Computed values

formula & functional & shortest interfacial C–Al bond, adsorbate C to surface Al [Å] & shortest interfacial N–Al bond, adsorbate N to surface Al [Å] & d(C–C) in the adsorbate [Å] & maximum C-N bond length within the adsorbate [Å] \\
\hline
CH3N(CH3)CHCH2/NiAl(100) (Al-terminated) & rev-vdW-DF2 & 2.03 & 2.09 & 1.54 & 1.55 \\